First-principles data

A surface Ru atom (bonded to 9 Ru, and to O and C of the adsorbate; 1.2 Å below the adsorbate-free surface's top heavy atom; one of 3 alike) beside intact adsorbed tricarbonyl(2,3-dimethylbutadiene)ruthenium on O-precovered Ru(0001) (0.25 ML, hcp sites, 2×2) (coverage 0.99 × 10¹⁴ cm⁻²) was studied in RPBE ΔSCF on r²SCAN+rVV10 geometries (remark: its lab check passed, but had no case like this; at best metastable, as a reacted form is lower), where its E$_{B}$(Ru 3d5/2) (E$_{F}$ = 0, calibrated to one experimental line) equals 279.85 eV and its Ru 3d5/2 BE shift from the substrate signal equals -0.15 eV.